Calculated properties

According to r2SCAN, CeAuSn (space group P63/mmc) has an E_f of -0.85 eV per atom.
According to HSE06, LiMnBr4 (space group P-1, triclinic) has a theoretical energy band gap of 1.50 eV.
According to r2SCAN+U, KMnAlF6 (space group Pnma, orthorhombic) has an E above hull of 0.0 meV/atom and a crystallographic density Dx of 3.24 g/cm^3.
At the r2SCAN level, Pd4B (space group I41/amd, tetragonal) shows an avg. Bader charge (Pd) of -0.11 e and an avg. Bader charge (B) of 0.46 e.
At the r2SCAN+U+rVV10 level, Na2VBr4 (space group Cmmm, orthorhombic) shows an effective mass of electrons of 1.60 m₀.
According to r2SCAN, trilead diarsenate (Pb3(AsO4)2) (space group P21/c, monoclinic) has an electron effective mass along b of 0.95 m₀, a me* at 11° from c of 3.0 m₀ and an effective electron mass at 11° to the a* axis of 5.9 m₀.
At the r2SCAN level, Sr2Ir3AuGe4 (space group P-4m2, tetragonal) shows a N_4d(EF) of Sr in states/(eV·Sr atom) of 0.49, a N_5d(EF) of Ir in states/(eV·Ir atom) of 0.73, a N_5d(EF) of Au in states/(eV·Au atom) of 0.17, a N_4s(EF) of Ge in states/(eV·Ge atom) of 0.051 and a N_4p(EF) of Ge in states/(eV·Ge atom) of 0.46.
According to r2SCAN+U, Rb2HgNpBr6 (space group R3, rhombohedral) has a mean Rb Bader volume of 30.2 Å³, a mean Hg Bader volume of 46.6 Å³, a mean Np Bader volume of 19.6 Å³ and a mean Br Bader volume of 43.0 Å³.
According to r2SCAN, Fr2ScF5 (space group P4/mmm, tetragonal) has an effective mass of electrons of 0.55 m₀.
According to r2SCAN+rVV10, Sc5Te6 (space group C2/m, monoclinic) has a compression modulus of 56 GPa.
According to r2SCAN, NiCuSb2 (space group P-3m1, trigonal) has an occupation n_5p per Sb atom of 3.5 and a band center ε_5p − EF of occupied Sb states of -3.80 eV.
At the r2SCAN level, Zr3PdCu2Al3 (space group P-62m, hexagonal) shows an average interband ε₂ between 800 and 2500 nm of 37.
According to r2SCAN, La2Ru2CP2 (space group C2/m, monoclinic) has a C44 of 82.5 GPa, a C55 of 49.8 GPa, a C66 of 55.3 GPa, a C15 of -4.1 GPa, a C25 of 13.7 GPa and a C35 of -14.0 GPa.
According to r2SCAN + SOC, Ta2Rh2InSb (space group I-42d, tetragonal) has a spin-orbit-induced spin splitting in the valence band of 0.00 meV, a VB spin-splitting coefficient α of 0.07 eV Å, a conduction-band spin splitting of 0.00 meV and a SOC-induced spin-splitting parameter α (conduction band) of 0.10 eV Å.
According to r2SCAN+rVV10, C8H12Cl4N4Sn (space group P21/c, monoclinic) has an E above hull of 279 meV/atom, a crystal binding energy relative to isolated atoms of 4.28 eV per atom, a crystallographic density Dx of 2.12 g/cm^3 and an E_form (SOC) of -0.224 eV per atom.
According to r2SCAN+rVV10, C4H4N6S4Zn (space group P212121) has a splitting of the top two valence bands of 0.00 eV.
According to HSE06, Be2CoCl6 (space group C2/c, monoclinic) has a theoretical minimum direct band gap of 4.66 eV.
At the r2SCAN level, Rb5Np2F12 (space group C2/m) shows an E_f of -3.50 eV per atom.
According to HSE06, La6Ge2RuS14 (space group P3, trigonal) has a theoretical energy band gap of 2.21 eV.
At the r2SCAN+rVV10 shifted to the HSE06 gap level, KYGe2Cl8 (space group P-1, triclinic) shows a 589 nm refractive index along an indicatrix axis inclined at 38° to a of 1.84, a principal index of refraction at λ = 589 nm with vibration direction 20° from c of 1.91 and a 589 nm refractive index along an indicatrix axis inclined at 42° to b of 1.96.
At the r2SCAN level, PtCuAl3 (space group P21/m) shows an average volume per atom of 15.3 Å³/atom.
At the r2SCAN level, V2FePd5 (space group Pbam, orthorhombic) shows a volume magnetization μ0M of 0.071 T and a spin polarisation at the Fermi level of 75 %.
According to r2SCAN+U+rVV10, TlCaMnBr6 (space group P-3, trigonal) has a size of the spin moment per manganese atom with spin-orbit interaction included of 4.45 μ_B.
According to r2SCAN + SOC, V5Cr4 (space group I4/mmm) has an orbital magnetic moment of chromium with spins along c of -0.010 μ_B and a chromium orbital moment m_orb for S ∥ a of -0.009 μ_B.